Simulation summary

r2SCAN run on Al2NP (space group R3m, no. 160), ordered Pm structure with 50% unlike-atom pairs finished: electronic density of states near the Fermi level (within about 0.4 eV) = 0.049 states/eV per atom
r2SCAN run on cubic perovskite BaFeO3, ferromagnetic configuration finished: electronic density of states near the Fermi level (within about 0.4 eV) = 0.180 states/eV per atom, spin polarization near the Fermi level = 23.40 %, maximum local spin moment = 3.454 μ_B
vdW-DF-C09 run on NbW3S8 (space group Pmm2, no. 25) (remark: doubtful) finished: electronic density of states near the Fermi level (within about 0.4 eV) = 0.230 states/eV per atom
PBE+D3(BJ) run on ordered SnS0.5SeTe0.5 (space group P-3m1, no. 164), constrained to the Mo2SSe2Te lattice finished: electronic density of states near the Fermi level (within about 0.4 eV) = 0.517 states/eV per atom